| Crystal | Case | Theory | Remark | ¹⁷O QCC (C_Q) [MHz] | η (EFG) |
|---|---|---|---|---|---|
| InGaZnO4 (amorphous) | O atom (bonded to 2 Ga and 1 Zn; 2.94 Å from the defect) at an O vacancy holding one H (charge +1; as H on metal; the missing O was bonded to 1 In and 3 Ga; nearest metals Ga at 2.0 Å, Ga at 2.3 Å, Ga at 2.4 Å, In at 2.5 Å and Ga at 3.7 Å) | r²SCAN | such values missed their lab check; a learned potential made the glass | 5.25 | 0.66 |